r²SCAN+rVV10//rev-vdW-DF2 predicts that AlH(Me-amd) adsorbed on the Al/Ru-terminated (110) surface of RuAl (Me-amd: N,N'-dimethylacetamidinate) (remark: the same calculation in rev-vdW-DF2 missed its lab check; the slab's lower magnetic state isn't used) has an E_f (vs. Al(s), CH4(g), NH3(g), H2(g)) of 1.18 eV.
RPBE//rev-vdW-DF2 predicts that AlH(CH3) adsorbed on Al-terminated θ-CuAl2(001) precovered with 6.8 I per nm² (1.46 nm² cell) (remark: the same calculation in rev-vdW-DF2 missed its lab check on clean surfaces; the surface itself rearranges) has a ΔE_form with Al(s) and CH4(g) as reference states of 0.22 eV.
HSE gives oxygen interstitial near the heterointerface of an amorphous Al2O3 film on amorphous InGaZnO4 (1.5 Å into the amorphous InGaZnO4 from interface 2, bonded to 1 In + 2 O at charge +2, bonded to 1 Al + 1 Ga + 1 In + 1 Zn at charge -2, Fermi level at the VBM of amorphous InGaZnO4, against O2 molecules) (remark: one site in one model; not checked against measurements) a defect formation energy in charge state +1 of -0.61 eV and a defect formation energy in charge state 0 of 1.00 eV.
RPBE//rev-vdW-DF2 gives H adatom on Ni-terminated δ-Ni2Si(100) (b < a < c setting) with 2.9 PF3 nm⁻² preadsorbed (1.05 nm² cell) (remark: the same calculation in rev-vdW-DF2 missed its lab check on clean surfaces) a ΔE_form, H2(g) reference of -0.20 eV and a change in E_ads with respect to the pristine surface (positive = less strongly bound) of -0.02 eV.
optB88-vdW//rev-vdW-DF2 gives SiH3 adsorbed on Ru/Si-terminated CsCl-type RuSi(110) precovered with 12.3 F per nm² (0.97 nm² cell) (remark: the same calculation in rev-vdW-DF2 missed its lab check on clean surfaces; the surface itself rearranges; the layer rearranges into a lower form than its reference; may include a further rebuilding of the surface) a formation energy with SiH4(g) and H2(g) as reference states of -0.11 eV and a change in E_ads with respect to the pristine surface (positive = less strongly bound) of 1.10 eV.
rev-vdW-DF2 predicts that CH3O adsorbed on CH2CHCHCH2-precovered Mo(110) with 1.8 CH2CHCHCH2 per nm² (1.12 nm² cell) (remark: this method missed its lab check on clean surfaces; the layer has a lower arrangement that the search missed) has a ΔE_form with CH4, H2O and H2 gases as the energy reference of -0.39 eV and a change in E_ads with respect to the pristine surface (positive = less strongly bound) of 0.15 eV.
HISS predicts that an O vacancy near the interface of orthorhombic HfO2(100) on amorphous Al2O3 (0.1 Å into the amorphous Al2O3 from interface 2, at a site bonded to 2 Al + 2 Hf, Fermi level at the VBM of orthorhombic HfO2, against O2 molecules) (remark: one site in one model; a lower structure may be missing; not checked against measurements) has a defect formation energy in charge state +2 of -3.66 eV.
r²SCAN+rVV10//rev-vdW-DF2 gives adsorbed NH on NiAl(110) (mixed Al/Ni termination, Al(CH3) precoverage 7.5 nm⁻²) (0.94 nm² cell) (remark: the same calculation in rev-vdW-DF2 missed its lab check on clean surfaces; an adsorbed state may be short-lived) a formation energy with NH3(g) and H2(g) as reference states of 0.26 eV and a change in E_ads with respect to the pristine surface (positive = less strongly bound) of 0.61 eV.
r²SCAN+rVV10//rev-vdW-DF2 gives MoCp2 adsorbed on Si-terminated Mo5Si3(110) (remark: the same calculation in rev-vdW-DF2 missed its lab check) an energy of formation from Mo(s), CH4(g) and H2(g) of 11.21 eV.
HSE predicts that interstitial H near the Ge(001)/GeO2 interface (0.3 Å into the amorphous GeO2 from interface 2, bonded to 1 O at charge +1, bonded to 1 O at charge -1, Fermi level at the VBM of Ge, against H2 molecules) (remark: one site in one model; the H stays a proton, with its electrons on the stack's own atoms; not checked against measurements) has a defect formation energy in charge state 0 of 0.82 eV.
RPBE//rev-vdW-DF2 predicts that SiHI2/Si-terminated Mo3Si(110) with an Br precoverage of 7.4 nm⁻² (1.35 nm² cell) (remark: the same calculation in rev-vdW-DF2 missed its lab check on clean surfaces; the layer rearranges into a higher form than its reference, and a lower one may exist; an adsorbed state may be short-lived) has a ΔE_form with HI, SiH4 and H2 gases as the energy reference of 0.88 eV and a change in E_ads with respect to the pristine surface (positive = less strongly bound) of 2.98 eV.
optB88-vdW//rev-vdW-DF2 gives SiH2CH3 adsorbed on Si-terminated CoSi2(111) precovered with 5.4 CH3 per nm² (1.12 nm² cell) (remark: the same calculation in rev-vdW-DF2 missed its lab check on clean surfaces; the surface itself rearranges) a ΔE_form with CH4, SiH4 and H2 gases as the energy reference of -0.55 eV and a change in E_ads with respect to the pristine surface (positive = less strongly bound) of 0.03 eV.
r²SCAN+rVV10//rev-vdW-DF2 predicts that SiH2Cl adsorbed on the CH3-precovered Si-terminated TaSi2(10-12) surface (7.9 CH3/nm²) (1.53 nm² cell) (remark: the same calculation in rev-vdW-DF2 missed its lab check on clean surfaces; the surface itself rearranges; the layer has a lower arrangement that the search missed) has a ΔE_form with SiH4, HCl and H2 gases as the energy reference of -1.58 eV and a change in E_ads with respect to the pristine surface (positive = less strongly bound) of 0.28 eV.
HSE predicts that interstitial N atom in the vicinity of the SiO2/Si3N4 interface (5.6 Å into the amorphous SiO2 from interface 1, bonded to 1 O + 1 Si at charge 0, bonded to 1 O + 2 Si at charge -1, Fermi level at the VBM of amorphous Si3N4, against N2 molecules) (remark: one site in one model; not checked against measurements) has a defect formation energy in charge state 0 of 3.94 eV and a defect formation energy in charge state -1 of 6.56 eV.
optB88-vdW//rev-vdW-DF2 gives SiH3 adsorbed on Co/Si-terminated CoSi(100) precovered with 4.3 PF3 per nm² (1.17 nm² cell) (remark: the same calculation in rev-vdW-DF2 missed its lab check on clean surfaces) a formation energy with SiH4(g) and H2(g) as reference states of -0.75 eV and a change in E_ads with respect to the pristine surface (positive = less strongly bound) of 0.27 eV.
rev-vdW-DF2 predicts that atomic O adsorbed on Ni/Si-terminated NiSi(111) precovered with 8.6 CO per nm² (1.16 nm² cell) (remark: this method missed its lab check on clean surfaces; the surface itself rearranges; the layer rearranges into a higher form than its reference, and a lower one may exist) has a formation energy with H2O(g) and H2(g) as reference states of -1.05 eV and a change in E_ads with respect to the pristine surface (positive = less strongly bound) of 0.24 eV.